Calculated properties

formula & symmetry & system & method & remark & result \\
\hline
Cr2Ag2SbS6 & C2/m & - & HLE17 & - & largest local spin magnetic moment μ$_{spin}$ 3.265 Bohr magnetons \\
HfNbRh$_{6}$ & P4/mmm & Nb$_{Rh}^{0}$ defect (site 2 of 2), 32-atom cell, from the pure elements & HSE & doubtful: it includes the strain energy of another functional's geometry & energy of formation 0.77 eV \\
Co$_{2}$PdPtNi$_{8}$ & C2/m & - & GGA-PBEsol & - & magnetic moment 0.78 μB/atom \\
NbWCl$_{8}$ & C2 & - & LDA & doubtful: it includes the strain energy of another functional's geometry & E$_{mix}$ (ref. WCl$_{4}$ and NbCl$_{4}$, both C2/m) 8.675 meV/atom \\
ordered Cs$_{0.5}$Rb$_{1.5}$KBi & P3m1, trigonal & neutral K-on-Rb antisite defect (next to 4 Bi, 1 Cs, 3 K and 3 Rb), 32-atom cell, chemical potentials of the pure elements & vdW-DF-cx & doubtful: it includes the strain energy of another functional's geometry & energy of formation 0.08 eV \\
Be$_{3}$Cd$_{12}$As$_{2}$Se$_{13}$ & P1 & close pair & HSE & doubtful: it includes the strain energy of another functional's geometry & E(pair) − E(isolated defects) -1.266 eV \\
LaZrN$_{2}$ & R$\bar{3}$m & C$_{N}$ defect, 1 in 14 & LDA & - & electronic DOS in a window of about ±0.4 eV centered on the Fermi energy 0.275 states/eV per atom \\
AgInHfS$_{4}$ & Imma & Pb$_{In}$ defect, 1 in 4 & r²SCAN & - & energy of substitution 1.26 eV \\
CsHPtF$_{6}$ & C2 & F$_{i}^{0}$ defect, 36-atom cell & HISS & - & calculated largest spacing between adjacent energy levels near the Fermi level 3.019 eV; calculated HOMO-LUMO gap 0.487 eV; total spin moment m$_{s}$ of the cell 1 Bohr magnetons; largest local spin magnetic moment μ$_{spin}$ 0.546 Bohr magnetons \\
Ba$_{4}$Mg$_{5}$Y & P4/mmm & - & PET-OMat-S (machine-learned potential) & - & lowest ω$_{opt}$(Γ) (< 0 if imaginary) 34.22 cm^-1 \\
Al$_{3}$PAs$_{2}$(10$\bar{1}$0) surface & P6$_{3}$mc & 10.3 Å film & r2SCAN+D3(BJ) & - & ionisation energy 5.60 eV \\
Rh$_{3}$Pb & Fmmm & - & PET-MAD-S 1.6 (machine-learned potential) & - & mean atomic volume 15.7 A^3/atom \\
VWCr2 & P4/mmm & - & r²SCAN & - & electronic DOS in a window of about ±0.4 eV centered on the Fermi energy 0.595 states/eV per atom \\
BaPt$_{2}$In(10$\bar{1}$0) surface & P6$_{3}$/mmc & 12.0 Å film & GGA-PBEsol & - & vacuum work function 3.64 eV \\
ZrNb$_{2}$Mo & P4/mmm & - & LDA & - & electronic DOS in a window of about ±0.2 eV centered on the Fermi energy 1.198 states/eV per atom; average electron speed at the Fermi level 4.236 10⁵ m/s \\
Co$_{5}$Ga$_{4}$Al(101) surface & P4/mmm & 8.3 Å film & PBEsol+DMFT & - & maximum long-time d-shell magnetic moment in the paramagnetic phase 1.063 Bohr magnetons; highest instantaneous on-site magnetic moment of the d electrons 1.625 Bohr magnetons; quasiparticle mass enhancement 2.462 \\